Calculated properties

Crystal & Case & Theory & Remark & (+3/+2) charge transition level above the VBM of Al0.25Ga0.75N [eV] & CTL (+3/+2) depth below the Al0.25Ga0.75N CBM [eV] & ε(+3/+2) − E_VBM, a-Si3N4 [eV] & E_CBM(a-Si3N4) − ε(+3/+2) [eV] \\
\hline
Ga-site vacancy close to the interface of Si3N4 on the polar Al0.25Ga0.75N faces & at 0.7 Å into Al0.25Ga0.75N off interface 1, the Al0.25Ga0.75N (0001) metal-polar face bordering Si3N4, with bonds to 4 N & hybrid DFT (HSE06) & one site in one model; a metastable level; includes a wider rearrangement of the stack; not converged with the cell's size; this method missed its lab check & 1.10 & 2.62 & 0.36 & 4.09 \\